Simulation summary

We ran GGA-PBE on the orthorhombic AlGaInAs<sub>3</sub> (100) surface (Imm2) (film thickness 6.2 Å) and found that its valence band maximum below the vacuum level is 4.87 eV.